Computed values

At the r2SCAN level, orthorhombic ordered Ga0.375Al0.625As [Pmm2] shows a lattice constant a of 4.016 angstrom, a b of 8.026 angstrom and a lattice parameter c of 11.34 angstrom.